Calculated properties

non-crystalline In–Ga–Zn oxide with [In]:[Ga]:[Zn] = 4:1:1, In atom (bonded to 6 O; 3.93 Å from the defect) at an O vacancy (charge 0; the missing O was bonded to 2 In and 2 Ga; nearest metals Ga at 1.5 Å, Ga at 1.7 Å, In at 2.3 Å, In at 2.4 Å and Ga at 3.4 Å) / LAK on r2SCAN geometries (remark: such values missed their lab check, which had only other elements; a learned potential made the glass; the structure isn't a minimum in HSE06; the sign means little, as η is near 1) / quadrupole coupling C_Q of ¹¹⁵In: 211 MHz
wurtzite AlN with Si replacing Al at the 180° domain wall on (21-30), IDB* inversion boundary, one kink per 2½ unit cells, kink-migration step, biaxial strain of +2% ⊥ P, defect charge q = +1, one defect per 82 Å² of boundary / PBEsol on r2SCAN+rVV10 geometries (remark: not checked against measurements; uncorrected for its images' field, which can attract the wall) / binding energy to the wall (positive if they attract): 0.079 eV / size of its energy difference between the two domains: 0.000 eV
gas-phase reaction AlEt3 + HF → AlEt2F + C2H6 / CCSD(T)//PBE0-D3(BJ) (remark: not checked against measurements; the reactants first form a complex; the barrier from the reactants' complex may be much higher) / activation enthalpy at 298 K (one step, from separated reactants): -22.3 kJ/mol
fluorinated alpha-Al2O3(0001), 15.3 F/nm², reaction Al* + 3 F* + Sn(acac)2(g) → Al vacancy + AlF2(acac)(g) + SnF(acac)(g) at a top Al atom (originally bonded to 3 O and 3 F), cell area 1.37 nm² / ωB97M-V//r2SCAN+rVV10 (remark: r2SCAN+rVV10 missed its lab check on which materials etch) / overall reaction energy per atom removed: 3.31 eV